## potassium bisulfide (KHS) [Pmc21]
rSCAN results
calculated band gap: 3.42 eV

## Ir2CoZn, (110)-oriented film, roughly 8 Å in thickness, outermost Co sites occupied by Fe
HSE06 results
calculated band gap: 0.00 eV

## Y6Rh5Cu [Cmmm], (010) surface, 7.2 Å film
HISS results
calculated band gap: 0.00 eV

## ZrNiSi [I4/mmm]
HSE06 results
calculated band gap: 0.00 eV

## Zr2PdSi2(100) slab [Immm], thickness t = 3.8 Å
HSE06 results
calculated band gap: 0.00 eV

## Ra2TeF2 [I4/mmm]
HSE06 results
calculated band gap: 3.30 eV

## TeSe(001) slab [P212121], thickness t = 11.0 Å
LDA results
calculated band gap: 0.00 eV
experiment: bulk Se0.5Te0.5 (alloy, P3121): optical gap 0.75 eV (approximate, nominal composition, optical absorption)

## TiCuSb(001) slab [I4/mmm], thickness t = 6.7 Å
PBEsol+DMFT results
calculated band gap: 0.00 eV

## InGa3Al4As8 [C2]
HSE06 results
calculated band gap: 1.68 eV

## YWN3(010) slab [Ama2], thickness t = 21.7 Å
HSE06 results
calculated band gap: 2.43 eV

## NbAsSe [Immm]
HSE06 results
calculated band gap: 0.00 eV

## BaBi2O4 [R-3m], 2D sheet, 1-layer slab
HISS results
calculated band gap: 4.12 eV